First-principles data

PBE+D3(BJ) predicts that γ-GaSe (R3m) (+2% biaxial strain in the (0001) plane) has a perpendicular strain ε$_⊥$ along the (0001) normal of -1.381 %.
LDA gives TiGeC$_2$ (P6$_3$mc) (+1.6% (0001) biaxial strain) a perpendicular strain ε$_⊥$ along the (0001) normal of -0.887 %.